[DFT (r2SCAN)] AuLaSb in #156: (ρλ)_ab = 23.56 10⁻¹⁶ Ω m², product of resistivity and electron mean free path along the c direction = 17.26 10⁻¹⁶ Ω m²
[DFT (r2SCAN)] Cu₂NiSr in #166: (ρλ)_ab = 11.27 10⁻¹⁶ Ω m², product of resistivity and electron mean free path along the c direction = 32.07 10⁻¹⁶ Ω m²
[DFT-PBEsol] GaAu₂Sr in #166: (ρλ)_ab = 8.801 10⁻¹⁶ Ω m², polycrystalline Poisson's ratio ν (Hill average) = 0.326, longitudinal sound velocity vl (polycrystalline) = 3.087 km/s, transverse acoustic velocity vT in polycrystalline form = 1.568 km/s, elastic Debye temperature θD = 183.7 K
[DFT (r2SCAN)] VMoP2 in P-3m1: (ρλ)_ab = 18.27 10⁻¹⁶ Ω m², product of resistivity and electron mean free path along the c direction = 10.35 10⁻¹⁶ Ω m²
[WC] MgGa in P-6m2: (ρλ)_ab = 7.304 10⁻¹⁶ Ω m², product of resistivity and electron mean free path along the c direction = 8.180 10⁻¹⁶ Ω m²
[DFT (r2SCAN)] InY₂O in #166: (ρλ)_ab = 15.89 10⁻¹⁶ Ω m², product of resistivity and electron mean free path along the c direction = 37.68 10⁻¹⁶ Ω m²
[DFT-PBEsol] NbAl3 in P4/mmm: (ρλ)_ab = 8.970 10⁻¹⁶ Ω m², product of resistivity and electron mean free path along the c direction = 14.60 10⁻¹⁶ Ω m²
[DFT-PBEsol] NbRhCu in I4mm: (ρλ)_ab = 12.56 10⁻¹⁶ Ω m², product of resistivity and electron mean free path along the c direction = 12.27 10⁻¹⁶ Ω m²